DFT results

1. amorphous InGaZnO4, O atom (bonded to 1 Ga and 3 Zn; 2.90 Å from the defect) at an O vacancy holding one H (charge -1; as H on metal; the missing O was bonded to 3 In and 1 Zn; nearest metals Zn at 1.7 Å, In at 2.0 Å, In at 2.3 Å, In at 2.3 Å and Zn at 3.0 Å): r2SCAN meta-GGA (remark: not checked against measurements; a learned potential made the glass; it may ionize in a larger cell; metals trap two of the electrons, and in HSE06 such forms are almost never as stable as charge +1; without the cell's charged background, about 0.2 eV higher per unit of positive charge; with the core hole its sign may differ) initial-state O 1s binding-energy shift (relative to its element's mean in the defect-free film) 0.77 eV, initial-state O 1s binding-energy shift (relative to the same atom without the defect) -0.01 eV